First-principles data

When Ca2Zn3Ga5 (P-4m2) is calculated with DFT (r2SCAN), the absorption of a small sphere in water (400 to 700 nm) is 11 μm²/μm³ and the absorption of a small sphere in water (700 to 1350 nm) is 5.5 μm²/μm³.
We ran DFT (r2SCAN) on YSc3Ru2 (P4/mmm) and found that its absorption of a small sphere in water (400 to 700 nm) is 18 μm²/μm³ and its absorption of a small sphere in water (700 to 1350 nm) is 6.0 μm²/μm³.
When rhombohedral Rb2Pt2Cd (R-3m) is calculated with r2SCAN+rVV10, the absorption of a small sphere in water (400 to 700 nm) is 36 μm²/μm³ and the absorption of a small sphere in water (700 to 1350 nm) is 16 μm²/μm³.
We ran DFT (r2SCAN) on orthorhombic Nb2PdPt (Cmmm) and found that its absorption of a small sphere in water (400 to 700 nm) is 14 μm²/μm³ and its absorption of a small sphere in water (700 to 1350 nm) is 3.8 μm²/μm³.
We ran DFT (r2SCAN) on orthorhombic Pd2PtAs (Cmcm) and found that its absorption of a small sphere in water (400 to 700 nm) is 18 μm²/μm³ and its absorption of a small sphere in water (700 to 1350 nm) is 5.1 μm²/μm³.
When rhombohedral Ba2Pt6CuSi (R-3m) is calculated with DFT (r2SCAN), the absorption of a small sphere in water (400 to 700 nm) is 15 μm²/μm³ and the absorption of a small sphere in water (700 to 1350 nm) is 4.2 μm²/μm³.
When orthorhombic Y2NbRu3 (Cmmm) is calculated with DFT (r2SCAN), the absorption of a small sphere in water (400 to 700 nm) is 11 μm²/μm³ and the absorption of a small sphere in water (700 to 1350 nm) is 4.7 μm²/μm³.
We ran r2SCAN+U on cubic GdCu3Mn4O12 (Im-3) and found that its absorption of a small sphere in water (400 to 700 nm) is 7.4 μm²/μm³ and its absorption of a small sphere in water (700 to 1350 nm) is 3.6 μm²/μm³.
We ran DFT (r2SCAN) on rhombohedral HfTaC2 (R-3m) and found that its absorption of a small sphere in water (400 to 700 nm) is 17 μm²/μm³ and its absorption of a small sphere in water (700 to 1350 nm) is 11 μm²/μm³.
When CaPd2Zn9 (P6/mmm) is calculated with DFT (r2SCAN), the absorption of a small sphere in water (400 to 700 nm) is 16 μm²/μm³ and the absorption of a small sphere in water (700 to 1350 nm) is 2.9 μm²/μm³.
When hexagonal Ti3Ir3Ge2Si (P-62m) is calculated with DFT (r2SCAN), the absorption of a small sphere in water (400 to 700 nm) is 11 μm²/μm³ and the absorption of a small sphere in water (700 to 1350 nm) is 4.2 μm²/μm³.
When hexagonal ZrCu4Al (P6/mmm) is calculated with DFT (r2SCAN), the absorption of a small sphere in water (400 to 700 nm) is 20 μm²/μm³ and the absorption of a small sphere in water (700 to 1350 nm) is 4.7 μm²/μm³.
When tetragonal Y2Rh3PtGe4 (P-4m2) is calculated with DFT (r2SCAN), the absorption of a small sphere in water (400 to 700 nm) is 22 μm²/μm³ and the absorption of a small sphere in water (700 to 1350 nm) is 5.9 μm²/μm³.
We ran DFT (r2SCAN) on monoclinic AgZnGa2 (C2/c) and found that its absorption of a small sphere in water (400 to 700 nm) is 7.1 μm²/μm³ and its absorption of a small sphere in water (700 to 1350 nm) is 2.2 μm²/μm³.
When HfAl7 (Fm-3m) is calculated with DFT (r2SCAN), the absorption of a small sphere in water (400 to 700 nm) is 10 μm²/μm³ and the absorption of a small sphere in water (700 to 1350 nm) is 1.6 μm²/μm³.
We ran DFT (r2SCAN) on Cu5Ge (Cmmm) and found that its absorption of a small sphere in water (400 to 700 nm) is 24 μm²/μm³ and its absorption of a small sphere in water (700 to 1350 nm) is 2.1 μm²/μm³.
We ran DFT (r2SCAN) on tetragonal Co4Ni4Ir (I4/mmm) and found that its absorption of a small sphere in water (400 to 700 nm) is 12 μm²/μm³ and its absorption of a small sphere in water (700 to 1350 nm) is 3.0 μm²/μm³.
When cubic ZnAlCr4S8 (F-43m) is calculated with DFT (r2SCAN), the absorption of a small sphere in water (400 to 700 nm) is 6.8 μm²/μm³ and the absorption of a small sphere in water (700 to 1350 nm) is 2.7 μm²/μm³.
We ran DFT (r2SCAN) on tetragonal Sr2Rh4GeAs3 (P-4m2) and found that its absorption of a small sphere in water (400 to 700 nm) is 27 μm²/μm³ and its absorption of a small sphere in water (700 to 1350 nm) is 6.1 μm²/μm³.
When Hf2Ga3Al (Cmmm) is calculated with DFT (r2SCAN), the absorption of a small sphere in water (400 to 700 nm) is 11 μm²/μm³ and the absorption of a small sphere in water (700 to 1350 nm) is 4.6 μm²/μm³.
When tetragonal TiRh5Ga2 (I4/mmm) is calculated with DFT (r2SCAN), the absorption of a small sphere in water (400 to 700 nm) is 8.3 μm²/μm³ and the absorption of a small sphere in water (700 to 1350 nm) is 3.1 μm²/μm³.
We ran DFT (r2SCAN) on cubic Mn (P4132) and found that its absorption of a small sphere in water (400 to 700 nm) is 14 μm²/μm³ and its absorption of a small sphere in water (700 to 1350 nm) is 4.4 μm²/μm³.
When tetragonal Sr2Pt7GaP3 (I-4m2) is calculated with DFT (r2SCAN), the absorption of a small sphere in water (400 to 700 nm) is 18 μm²/μm³ and the absorption of a small sphere in water (700 to 1350 nm) is 4.7 μm²/μm³.
When TiNiP (P21/m) is calculated with DFT (r2SCAN), the absorption of a small sphere in water (400 to 700 nm) is 13 μm²/μm³ and the absorption of a small sphere in water (700 to 1350 nm) is 4.7 μm²/μm³.